First-principles data

Q: What does r2SCAN+rVV10 give for the reaction Si-CH3 + H2S → Si-SH + CH4 of one molecule with one Si-CH3 bond in low-k organosilicate glass (SiCOH) with a 1:3 CH3:Si ratio (Si30C10O55H30 supercell) (in the reacted structure, from one site chosen for its low-lying saddle point, scissile bond 1.84 Å, target Si with a first shell of 3 O and 1 C, leaving C with 3 H and 1 Si at 109°, 111° and 112° to the scissile bond) (remark: the glass is a bond-switching model)?
A: The distance from the molecule-derived S to the attacked Si site is 2.12 Å.